Calculated properties

Within r2SCAN, a GaTi$_3$N$_2$(10$\bar{1}$0) slab (space group P6$_3$/mmc) (0.5 Ga (out of GaTi) termination above Ti (out of TiN), N (out of TiN), Ga$_{0.5}$Ti (out of GaTi) and TiN) is found to have an outer atoms move out from slab middle (Ga) of -0.26 Å. Within r2SCAN, a Ba$_2$ZnTeO$_6$(110) slab (space group Fm$\bar{3}$m) (2 O termination above Ba$_2$ZnTeO$_2$) is found to have an outer atoms move out from slab middle (O) of -0.13 Å. Within r2SCAN, a B2 TaW(111) slab (a half layer of W termination above Ta) is found to have an outer atoms move out from slab middle (W) of -0.37 Å. The (110) face of TbCs3F6 (space group Fm-3m) (terminated by 2 F, with Cs3TbF2 beneath) was studied in r2SCAN, where its outer atoms move out from slab middle (F) equals -0.55 Å. Within r2SCAN, the (10-11) surface of Ba2CaPt7B2 (space group R-3m) (ending in half a plane of Ca over Pt) is found to have an outer atoms move out from slab middle (Ca) of -0.27 Å. a MnPd$_7$(110) slab (space group Cmmm) (a half layer of Pd termination above Pd, Pd, Pd and Mn) was studied in r2SCAN, where its outer atoms move out from slab middle (Pd) equals -0.20 Å. Within r2SCAN, a BaZnF$_4$(110) slab (space group Cmc2$_1$) (F termination above Ba) is found to have an outer atoms move out from slab middle (F) of -0.19 Å. Within r²SCAN+U, the (110) surface of Ca2BiFeO6 (space group C2/m) (ending in half a plane of Bi over O) is found to have an outer atoms move out from slab middle (Bi) of -0.05 Å. Within r2SCAN, an alpha-Zn$_3$(PO$_4$)$_2$(001) slab (ZnO termination above O) is found to have an outer atoms move out from slab middle (Zn) of -0.81 Å and an outer atoms move out from slab middle (O) of -0.32 Å. Within r2SCAN, the (001) surface of MoCo2B4 (space group Immm) (ending in Co over B) is found to have an outer atoms move out from slab middle (Co) of -0.10 Å. Within r2SCAN, a Ca$_2$NBr(10$\bar{1}$1) slab (space group R$\bar{3}$m) (a half layer of Br termination above Ca) is found to have an outer atoms move out from slab middle (Br) of 0.66 Å. The (0001) surface of RuIrF6 (space group R-3) (ending in half a plane of Ir over 3 F) was studied in r2SCAN, where its outer atoms move out from slab middle (Ir) equals -0.80 Å. an anti-ThCr2Si2-type Gd$_2$BiO$_2$(103) slab (O termination above Gd$_2$Bi) was studied in r2SCAN, where its outer atoms move out from slab middle (O) equals 0.03 Å. Within r2SCAN, a CaLa$_5$In$_3$(10$\bar{1}$1) slab (space group P$\bar{6}$2m) (a half layer of LaIn termination above La and La) is found to have an outer atoms move out from slab middle (In) of -0.44 Å and an outer atoms move out from slab middle (La) of -0.23 Å. a MoSeS(0001) slab (space group P$\bar{3}$m1) (S termination above Mo) was studied in r²SCAN+rVV10, where its outer atoms move out from slab middle (S) equals 0.00 Å. a MnNb$_3$S$_6$(10$\bar{1}$0) slab (space group P6$_3$22) (a half layer of Nb$_2$S$_4$ termination above MnNb$_2$S$_4$) was studied in r2SCAN, where its outer atoms move out from slab middle (S) equals -0.01 Å and its outer atoms move out from slab middle (Nb) equals -0.33 Å. Within r2SCAN, an YZnGe(10$\bar{1}$4) slab (space group P6$_3$/mmc) (Zn termination above Ge, Ge, Zn and 4 Y) is found to have an outer atoms move out from slab middle (Zn) of -0.25 Å. a Sc$_4$C(10$\bar{1}$0) slab (space group P$\bar{3}$m1) (2 Sc termination above C) was studied in r2SCAN, where its outer atoms move out from slab middle (Sc) equals -0.15 Å. a Zr$_5$Pb$_3$S(11$\bar{2}$2) slab (space group P6$_3$/mcm) (Pb termination above 2 Zr) was studied in r2SCAN, where its outer atoms move out from slab middle (Pb) equals 0.02 Å. The (100) surface of K2SnBi (space group Pbcm) (ending in Sn over K) was studied in r²SCAN+rVV10, where its outer atoms move out from slab middle (Sn) equals -0.03 Å. Within r2SCAN, a Re$_3$S$_4$Br(011) slab (space group P2$_1$/c) (Br termination above S) is found to have an outer atoms move out from slab middle (Br) of -0.05 Å. a K$_2$Be(SeO$_4$)$_2$·2H$_2$O(100) slab (space group P2$_1$/c) (O termination above O and H) was studied in r2SCAN, where its outer atoms move out from slab middle (O) equals 0.06 Å. a Ca$_2$Zn$_6$Ga(10$\bar{1}$1) slab (space group P$\bar{3}$m1) (Ca termination above Zn) was studied in r2SCAN, where its outer atoms move out from slab middle (Ca) equals -0.12 Å. Within r²SCAN+rVV10, a Sb$_2$Te$_2$S(01$\bar{1}$11) slab (space group R$\bar{3}$m) (Te termination above Sb) is found to have an outer atoms move out from slab middle (Te) of -0.03 Å.